Computed values

We ran r2SCAN+rVV10 on CsAlCl4 [No. 62] and found that its net magnetization is 0.0 μ_B/atom.

When FeThTe3 [No. 63] is calculated with DFT-r2SCAN, the maximum local magnetic moment is 3.35 μ_B, the magnetic polarization J is 0.00 T and the energy of the lowest non-ferromagnetic order relative to the ferromagnetic state is -58 meV per magnetic atom.

When K2HfBr6 [No. 14] is calculated with DFT-r2SCAN, the cell volume per atom is 34 Å³ per atom.

When Li2CrF4 [No. 12] is calculated with DFT-r2SCAN, the crystal density is 3.06 g/cm3 and the cohesion energy is 4.40 eV atom⁻¹.